Computed values

formula & space group & method & result \\
\hline
KHgPuS3 & Cmcm & r2SCAN+rVV10 & closest Hg–S contact distance 2.46 Å; closest Pu–S contact distance 2.82 Å; closest K–S contact distance 3.18 Å \\
RbPbAsO4 & P2_1/m & r2SCAN+SOC & valence-band spin splitting 0.00 meV; linear spin-splitting coefficient for holes 0.00 eV Å; conduction-electron spin splitting 0.00 meV; linear spin-splitting coefficient of the conduction band 0.00 eV Å \\
BaY3F11 & Pmma & r2SCAN meta-GGA & average partial charge on barium by Bader partitioning 1.71 e; average partial charge on yttrium by Bader partitioning 2.43 e; average partial charge on fluorine by Bader partitioning -0.82 e \\
ScRh5 & Cmmm & r2SCAN meta-GGA & average partial charge on scandium by Bader partitioning 1.60 e; average partial charge on rhodium by Bader partitioning -0.32 e \\
NiCu & I41/amd & r2SCAN meta-GGA & interband contribution to ε2 at 3 eV 10; interband contribution to ε2 at 5 eV 4.2 \\
CrCoAs2 & P-3m1 & r2SCAN meta-GGA & As 4p PDOS per atom integrated over occupied states 3.7; occupied As 4p band centre relative to EF -3.93 eV \\
Pb3As2Te2S4 & R-3m & r2SCAN+SOC & valence-band spin splitting 0.00 meV; linear spin-splitting coefficient for holes 0.00 eV Å; conduction-electron spin splitting 0.00 meV; linear spin-splitting coefficient of the conduction band 0.00 eV Å \\
Li5NpO6 & C2/m & r2SCAN shifted to the HSE06 gap & refractive index at 589 nm at 34° to the c axis 2.11; refractive index nb at 589 nm 2.13; n (λ = 589 nm, E at 15° to a) 2.14 \\
Tl2CuCdF6 & I4/mmm & r2SCAN meta-GGA & volume 15.5 A^3/atom \\
Ca5Sn2Bi6 & Pbam & r2SCAN+rVV10 & average QTAIM atomic volume of Ca 15.8 Å3; average QTAIM atomic volume of Sn 31.2 Å3; average QTAIM atomic volume of Bi 46.2 Å3 \\
La12Ni6P & Im-3 & r2SCAN meta-GGA & interstitial electron count per f.u. 0.36 \\
BiMgVO5 & P21/c & HSE06 hybrid DFT & theoretical Eg^dir 4.44 eV; bandgap calculated with spin–orbit coupling (SOC) 4.25 eV; theoretical SOC-corrected minimum direct gap 4.30 eV \\
C6H11ClNO2Rh & P-1 & r2SCAN+rVV10 & theoretical bandgap 3.09 eV \\
Y5Mg8Cu5 & Pmma & r2SCAN meta-GGA & theoretical bandgap 0.00 eV \\
Y2RhPt3Ge4 & P-4m2 & r2SCAN meta-GGA & L* (CIELAB colour) 76; CIELAB a* 3; CIE b* 9; CIELAB chroma 9 \\
Zr3As2P & Immm & r2SCAN meta-GGA & bare Drude plasma energy 4.92 eV; smallest principal Drude plasma energy ħω_p 3.29 eV; energy of the lowest plasmon mode 18.62 eV; αs (opaque sample) 45 %; VLT (10 nm film) 35 %; bandwidth of hyperbolic dispersion 0.00 eV \\
BaSr2IrO6 & P2_1/c & r2SCAN meta-GGA & me* (DOS) 5.0 m₀; CB effective density of states at 300 K 2.8e+20 per cm³; separation between the lowest conduction band and the next one of the same spin 0.00 eV; hole eff. mass 10 m₀; m*_DOS,h 6.4 m₀; 300 K effective density of valence-band states NV 4.1e+20 per cm³ \\
LaRhSe & P3m1 & r2SCAN meta-GGA & plasma energy 1.58 eV; rms band velocity at the Fermi level 4.73 ×10⁵ m/s; ρλ 97.9 ×10⁻¹⁶ Ω m²; ħω_p,min 1.11 eV; maximum plasma energy ħω_p 1.76 eV; product of bulk resistivity and mean free path (ρ0λ) along the optimal axis 79.7 ×10⁻¹⁶ Ω m² \\
MgIr3In2 & P4/mmm & r2SCAN meta-GGA & average partial charge on magnesium by Bader partitioning 1.63 e; average partial charge on iridium by Bader partitioning -1.14 e; average partial charge on indium by Bader partitioning 0.89 e \\
Y2TiTaSi2 & P-4m2 & r2SCAN meta-GGA & net magnetization 0.00 Bohr magnetons per atom \\
K3Ce2HoS6 & C2/m & r2SCAN+rVV10 & volume 27.0 A^3/atom \\
Pt2CuZn6 & C2/m & r2SCAN meta-GGA & average partial charge on platinum by Bader partitioning -1.07 e; average partial charge on copper by Bader partitioning 0.13 e; average partial charge on zinc by Bader partitioning 0.33 e \\
C10H9Cl2NO3 & P-1 & HSE06 hybrid DFT & theoretical Eg^dir 4.84 eV; bandgap calculated with spin–orbit coupling (SOC) 4.81 eV \\
Mn2Co2Ir2AlSi & P-4m2 & r2SCAN meta-GGA & average partial charge on manganese by Bader partitioning 0.78 e; average partial charge on cobalt by Bader partitioning -0.20 e; average partial charge on iridium by Bader partitioning -2.01 e; average partial charge on aluminum by Bader partitioning 2.09 e; average partial charge on silicon by Bader partitioning 0.77 e \\